formula	system	theory	remark	result
reaction Ru(Me-amd)2(CO)2* → Ru(Me-amd)(CO)2* + Me-amd* on Ru(10-11)	Me-amd: N,N'-dimethylacetamidinate	harmonic transition-state theory on optB88-vdW//rev-vdW-DF2	the same calculation in rev-vdW-DF2 missed its lab check on barriers; a lower path, on which other bonds change too, may exist	log10 k_fwd (s⁻¹) at 200 °C 11.0; log10 k_fwd (s⁻¹) at 300 °C 11.4; log10 k_fwd (s⁻¹) at 400 °C 11.7; log10 of the reverse rate coefficient in s⁻¹ per surface site at 300 °C, for unit coverages of the reacting species 1.0; log10 of the reactive uptake coefficient per gas-surface collision at T = 300 °C 0.0
*CH2CHCH2 → *CH2CHCH + *H over Rh(211)	-	harmonic transition-state theory on optB88-vdW//rev-vdW-DF2	the same calculation in rev-vdW-DF2 missed its lab check on barriers	log10 k_fwd (s⁻¹) at 200 °C 5.6; log10 k_fwd (s⁻¹) at 300 °C 6.7; log10 k_fwd (s⁻¹) at 400 °C 7.6; log10 of the reverse rate coefficient in s⁻¹ per surface site at 300 °C, for unit coverages of the reacting species 9.2
*MoO2F → *MoO2 + *F over Mo(321)	-	harmonic transition-state theory on optB88-vdW//rev-vdW-DF2	the same calculation in rev-vdW-DF2 missed its lab check on barriers	log10 k_fwd (s⁻¹) at 200 °C 10.4; log10 k_fwd (s⁻¹) at 300 °C 10.8; log10 k_fwd (s⁻¹) at 400 °C 11.0; log10 of the reverse rate coefficient in s⁻¹ per surface site at 300 °C, for unit coverages of the reacting species 2.3
reaction Ir(C2H4)2(Cp)* → Ir(C2H4)(Cp)* + C2H4* on Ir(111)	-	harmonic transition-state theory on r2SCAN+rVV10//rev-vdW-DF2	the same calculation in rev-vdW-DF2 missed its lab check on barriers; only an estimate, as no saddle converged	log10 k_fwd (s⁻¹) at 200 °C 1.8; log10 k_fwd (s⁻¹) at 300 °C 4.2; log10 k_fwd (s⁻¹) at 400 °C 5.9; log10 of the reverse rate coefficient in s⁻¹ per surface site at 300 °C, for unit coverages of the reacting species -20.7; log10 of the reactive uptake coefficient per gas-surface collision at T = 300 °C -2.3
*CH3C(N)CH2O → *CH3C(N)CHO + *H over Cu(111)	-	harmonic transition-state theory on rev-vdW-DF2	this method missed its lab check on barriers	log10 k_fwd (s⁻¹) at 200 °C 4.2; log10 k_fwd (s⁻¹) at 300 °C 5.7; log10 k_fwd (s⁻¹) at 400 °C 6.8; log10 of the reverse rate coefficient in s⁻¹ per surface site at 300 °C, for unit coverages of the reacting species 6.2
splitting of chemisorbed SiBrCl into adsorbed SiBr and a chlorine adatom on Si-terminated MoSi2(112) with the tetragonal structure	-	harmonic transition-state theory on optB88-vdW//rev-vdW-DF2	the same calculation in rev-vdW-DF2 missed its lab check on barriers	log10 k_fwd (s⁻¹) at 200 °C 9.2; log10 k_fwd (s⁻¹) at 300 °C 9.8; log10 k_fwd (s⁻¹) at 400 °C 10.2
TiBr4(ads) + AlH2(ads) → AlH2Br(ads) + TiBr3(ads) on Al-terminated γ-TiAl(110)	-	harmonic transition-state theory on RPBE//rev-vdW-DF2	-	log10 of the forward rate constant in site⁻¹ s⁻¹ at 200 °C and unit coverages 9.4; log10 of the forward rate constant in site⁻¹ s⁻¹ at 300 °C and unit coverages 10.0; log10 of the forward rate constant in site⁻¹ s⁻¹ at 400 °C and unit coverages 10.4